{"formula": "NdAlBi2", "sg": "I4/mcm", "xc": "r²SCAN+rVV10", "density [g/cm^3]": 8.64, "E_compound − E_competing phases [meV per atom]": 88, "density of states at the Fermi energy [per eV per atom]": 0.25}
{"formula": "MgSO3·5H2O", "sg": "Cm", "xc": "r²SCAN+rVV10", "density [g/cm^3]": 1.62, "E_compound − E_competing phases [meV per atom]": 48, "cohesive energy per atom [eV/atom]": 3.86}
{"formula": "tetragonal CrGe₂O₆", "sg": "I4₁md", "xc": "r²SCAN+U", "density [g/cm^3]": 5.78}
{"formula": "hexagonal GaFe₂", "sg": "P6₃/mmc", "xc": "r²SCAN", "density [g/cm^3]": 7.97, "E_compound − E_competing phases [meV per atom]": 92, "cohesive energy per atom [eV/atom]": 4.09, "density of states at the Fermi energy [per eV per atom]": 0.63}
{"formula": "rhombohedral Sn₃MgAs₂Br₂", "sg": "R3m", "xc": "r²SCAN+rVV10", "density [g/cm^3]": 5.09, "E_compound − E_competing phases [meV per atom]": 187, "cohesive energy per atom [eV/atom]": 3.17, "density of states at the Fermi energy [per eV per atom]": 0.01}
{"formula": "monoclinic NbGaO₂F₄", "sg": "C2", "case": "non-spin-polarized", "xc": "r²SCAN+U+rVV10", "density [g/cm^3]": 4.51}
{"formula": "tetragonal Si₂CO₆", "sg": "I4₁/amd", "xc": "r²SCAN", "density [g/cm^3]": 2.23, "E_compound − E_competing phases [meV per atom]": 16, "cohesive energy per atom [eV/atom]": 6.23}
{"formula": "tetragonal CoFe₃Li₄As₄", "sg": "P4̄2m", "xc": "r²SCAN", "density [g/cm^3]": 4.69, "E_compound − E_competing phases [meV per atom]": 101, "cohesive energy per atom [eV/atom]": 3.44, "density of states at the Fermi energy [per eV per atom]": 0.08}
{"formula": "BaHf5Sn3", "sg": "Pmmm", "xc": "r²SCAN", "density [g/cm^3]": 10.16, "E_compound − E_competing phases [meV per atom]": 110, "cohesive energy per atom [eV/atom]": 5.19, "density of states at the Fermi energy [per eV per atom]": 0.79}
{"formula": "Fe2Si3", "sg": "P-4c2", "xc": "r²SCAN", "density [g/cm^3]": 5.56, "cohesive energy per atom [eV/atom]": 4.84}
{"formula": "trigonal SiP₂ON₄", "sg": "P3̄", "case": "non-spin-polarized", "xc": "r²SCAN+rVV10", "density [g/cm^3]": 3.00, "cohesive energy per atom [eV/atom]": 5.17}
{"formula": "triclinic Sn₂Zn₂O₅", "sg": "P1̄", "case": "non-spin-polarized", "xc": "r²SCAN+U+rVV10", "density [g/cm^3]": 6.26}
{"formula": "rhombohedral PbTcNa₂", "sg": "R3m", "xc": "r²SCAN", "density [g/cm^3]": 5.81, "E_compound − E_competing phases [meV per atom]": 57, "cohesive energy per atom [eV/atom]": 2.94, "density of states at the Fermi energy [per eV per atom]": 0.50}
{"formula": "orthorhombic V₇NbO₈", "sg": "Cmm2", "xc": "HSE", "density [g/cm^3]": 5.97, "E_compound − E_competing phases [meV per atom]": 110}
{"formula": "tetragonal BeMgSe₂", "sg": "P4̄2₁m", "xc": "r²SCAN+rVV10", "density [g/cm^3]": 4.23, "E_compound − E_competing phases [meV per atom]": 40, "cohesive energy per atom [eV/atom]": 3.94}
{"formula": "monoclinic RuAuF₇", "sg": "C2/m", "xc": "r²SCAN+rVV10", "density [g/cm^3]": 5.05, "E_compound − E_competing phases [meV per atom]": 29, "cohesive energy per atom [eV/atom]": 3.47}